Formula; Space group; Case; Method; Remark; Highest zone-center phonon [cm⁻¹]
Nb2Co3Al; P4/mmm; -; PBEsol; without LO-TO splitting; 353
HfTa2Si2C5; R3m; -; PET-OMAD-S (machine-learned potential); without LO-TO splitting; 824
SrEu3Mg4; P4/mmm; -; HSE06; without LO-TO splitting; 167
monoclinic Ag2CaI4; C2/m; -; PET-OMAD-S (machine-learned potential); without LO-TO splitting; 183
ScIrCoGe; F-43m; -; PET-OMat-S (machine-learned potential); without LO-TO splitting; 276
tetragonal Ti2MnPt2CuGa2; P-4m2; -; PBEsol; without LO-TO splitting; 291
tetragonal HfZrIr2Co2In2; P-4m2; -; SevenNet-0 (machine-learned potential); without LO-TO splitting; 188
tetragonal Zr8Fe2InGa5; I4/mmm; -; PET-OMat-S (machine-learned potential); "doubtful: it relaxed to a cell whose proportions differ from the given one's by over 8%; without LO-TO splitting"; 226
tetragonal MgCu5Sn; P4/mmm; -; PBEsol; without LO-TO splitting; 337
trigonal Nb2Os; P-3m1; -; MACE-MPA-0 (machine-learned potential); without LO-TO splitting; 240
tetragonal Nb3MoCo2Cu2; P4mm; -; SevenNet-l3i5 (machine-learned potential); without LO-TO splitting; 246
C3NH5I; -; 2D form, in the C3NH5Br lattice; PBEsol; without LO-TO splitting; 3109
Pt5ZnAl2; Cmmm; -; PET-OMat-S (machine-learned potential); without LO-TO splitting; 246
trigonal Eu2H3I; P-3m1; -; HSE06; without LO-TO splitting; 971
rhombohedral NaLi2Rh3Se6; R-3; -; MACE-MPA-0+D3(BJ) (machine-learned potential); without LO-TO splitting; 263
monoclinic Ba2Mg2Sb3; C2/m; -; PET-OMat-S (machine-learned potential); without LO-TO splitting; 250
orthorhombic La2NiPdZn; Imm2; -; PBEsol; without LO-TO splitting; 182
CdSiO3; P21/c; -2% uniaxial strain along [010]; r2SCAN; without LO-TO splitting; 1158
tetragonal Rb4KNaLi2Te4; I-42m; -; PET-OMat-S (machine-learned potential); without LO-TO splitting; 222
PbPr2Sc2O7; I4/mmm; -; MACE-MPA-0 (machine-learned potential); without LO-TO splitting; 641
tetragonal Mg5Y3; I4/mmm; -; MACE-MPA-0 (machine-learned potential); without LO-TO splitting; 221
tetragonal NaAlSi; P4/nmm; (001) biaxial strain, ε = -1%; PBEsol; without LO-TO splitting; 407
triclinic C10H10Br2N2; P-1; under an applied pressure of 1 GPa; rVV10; without LO-TO splitting; 3149
orthorhombic InGeBi; Pnma; -; MACE-MPA-0 (machine-learned potential); without LO-TO splitting; 115
rhombohedral Hf2In2C; R-3m; -; PBEsol; without LO-TO splitting; 616
C8H6F3NO; P-1; at 1.5 GPa; rVV10; without LO-TO splitting; 3328
trigonal SnTe2; P-3m1; -; rev-vdW-DF2; without LO-TO splitting; 139
rhombohedral ordered MgSe0.125Te0.875; R3m; -; MACE-MPA-0 (machine-learned potential); without LO-TO splitting; 275
monoclinic C16H8Br2As2O2; P21/c; -; HSE06+D3; "doubtful: the cells may differ in a second way, such as a distortion that only some of them made, so their differences needn't come from the stated change; without LO-TO splitting"; 3735
orthorhombic Hg7Cu; Cmmm; -; r2SCAN; without LO-TO splitting; 120
rhombohedral HgAl4Sb4Te; R3m; -; PET-OMAD-S (machine-learned potential); without LO-TO splitting; 326
monoclinic ordered Ca0.2Sr0.8O; C2/m; -; rigid-ion Morse (force field); without LO-TO splitting; 472